Compound  Symmetry  System  Method  Result  measured
zinc-blende ZnTe (110)  -  thickness t = 17.2 Å  RPBE  E$_{vac}$ − E$_{CBM}$ 3.2 eV  ZnTe (zincblende, F-43m): electron affinity 3.53 eV
ordered In$_{0.5}$Ga$_{0.5}$Te$_{0.5}$Se$_{0.5}$  P2/m, No. 10  -  PBEsol+SOC  calculated band gap 0.0 eV  -
ordered In$_{0.8}$Ga$_{0.2}$Sb$_{0.6}$As$_{0.4}$  Cm, No. 8  -  DFT-LDA  average volume per atom 30 Å³/atom  -
CdBe4S3Se2  R3m  (11-20) surface, 5.4 Å film  DFT (PBEsol)  specific surface energy 0.5 J/m²  -